We ran r2SCAN+rVV10 on a random alloy of CdSn0.5Si0.5P2 (space group I-42d) and found that its heat of formation is -0.21 eV per atom.
When CaFe2Cl6 (space group C2/m) is calculated with r2SCAN+U+rVV10, the heat of formation is -1.69 eV per atom.
In experiments on Ba2Si3O8 (P21/c), the formation enthalpy is -1000.2 kcal/mol (298 K). When dibarium trisilicate (space group P21) is calculated with r²SCAN, the heat of formation is -3.20 eV per atom.
We ran r²SCAN on ScHf6N8 (space group Fm-3m) and found that its heat of formation is -1.93 eV per atom.
When a random solid solution of InP0.111As0.889 (space group F-43m) is calculated with r2SCAN+rVV10, the heat of formation is -0.36 eV per atom.
When Au2(SeO3)2(SeO4) (space group Cmc21) is calculated with r2SCAN+rVV10, the heat of formation is -0.53 eV per atom.
When a random solid solution of Mo0.625W0.375O3 (space group P21/c) is calculated with r²SCAN, the heat of formation is -2.16 eV per atom.
When a random alloy of Sc0.233Y0.767Ge (space group Cmcm) is calculated with r²SCAN, the heat of formation is -0.94 eV per atom.
We ran r²SCAN on a random solid solution of HfMnAl (space group P63/mmc) and found that its heat of formation is -0.38 eV per atom.
We ran r²SCAN on a random alloy of Ag0.5Hf0.5 (space group P63/mmc) and found that its heat of formation is 0.12 eV per atom.
We ran r2SCAN+U on Sr2NiO4 (space group Fd-3m) and found that its heat of formation is -1.76 eV per atom.
When Ag6MnF12 (space group R-3) is calculated with r2SCAN+U, the heat of formation is -1.62 eV per atom.